Simulation summary

gaseous PtH(CH3)2(cod)(SH), cod: 1,5-cyclooctadiene by ωB97X-D3(BJ) -> net dipole moment 5.21 D
gaseous Nb(C2H5)(CH3)2Cl2 by ωB97X-D3(BJ) -> net dipole moment 0.48 D
gaseous Li2(C10H18N3)2 (C10H18N3 has SMILES CN(C)Cc1ccc(CN(C)C)[n-]1), from the P21/c structure with 4 formula units per primitive unit cell by rev-vdW-DF2 -> permanent electric dipole moment (μ) 0.02 D, mean distance between bonded lithium and nitrogen atoms 2.081 Å, average bridged Li–Li distance 2.527 Å